DFT results

MgTl₂S₄ (R3̄m) / r2SCAN+D3(BJ) / enthalpy of formation: -0.69 eV/atom
Sr4Br3ClI4 (P1) / PET-OMat-S (machine-learned potential) (remark: doubtful: it includes the strain energy of another functional's geometry) / enthalpy of formation: -2.09 eV/atom
Li4IClBr2 (I-4) / PET-OMat-S (machine-learned potential) / enthalpy of formation: -1.66 eV/atom
In5Cl2Br3 (C2/m) / optB88-vdW / enthalpy of formation: -1.03 eV/atom
PtCd5 (P-6m2) / HSE06 (remark: doubtful: it includes the strain energy of another functional's geometry) / enthalpy of formation: -0.10 eV/atom
PbZnSnS₃ (P3m1) / vdW-DF-cx (remark: doubtful: it includes the strain energy of another functional's geometry) / enthalpy of formation: -0.72 eV/atom
VNi5 (C2/m) / OFR2 (remark: doubtful: it includes the strain energy of another functional's geometry) / enthalpy of formation: -0.17 eV/atom
Zr₃TiNb₂N₆ (C2/m) / r2SCAN+D3(BJ) / enthalpy of formation: -1.72 eV/atom
W₂GeSi (Fm3̄m) / MACE-MPA-0 (machine-learned potential) / enthalpy of formation: 0.24 eV/atom
CaPtSn (P4/nmm) / SevenNet-l3i5 (machine-learned potential) / enthalpy of formation: -0.82 eV/atom
PtNiSi₂ (Pmc2₁) / PBEsol / enthalpy of formation: -0.66 eV/atom
TiHfB₂ (Amm2) / PBEsol / enthalpy of formation: -0.81 eV/atom
TaNi₆In (P4/mmm) / MACE-MPA-0 (machine-learned potential) / enthalpy of formation: -0.25 eV/atom
AuRh₃ (P6̄m2) / r2SCAN / enthalpy of formation: 0.16 eV/atom
RuCuAl4 (R-3m) / revTPSS / enthalpy of formation: -0.16 eV/atom
In₃GaGe₄O₁₄ (R3̄m) / HSE06 / enthalpy of formation: -1.65 eV/atom
Sr₂Al₂O₅ (C2/m) / HSE06 / enthalpy of formation: -2.97 eV/atom
SrSnO2 (Pmmn) / r2SCAN+rVV10 / enthalpy of formation: -2.19 eV/atom
Sn₃HgSeTe₃ (Amm2) / PET-MAD-S 1.6 (machine-learned potential) / enthalpy of formation: -0.25 eV/atom
Ti₃MoN₂ (Imma) / PBEsol / enthalpy of formation: -1.22 eV/atom
MgCd₃Te₄ (I4̄2m) / PBEsol / enthalpy of formation: -0.49 eV/atom
Cd₃MgSe₂Te₂ (P3m1) / PBEsol / enthalpy of formation: -0.57 eV/atom
GaVO₄ (C2/m) / r2SCAN+rVV10 / enthalpy of formation: -2.35 eV/atom
Ba₃NAs (P6₃/mmc) / PET-OMAD-S+D3(BJ) (machine-learned potential) / enthalpy of formation: -0.90 eV/atom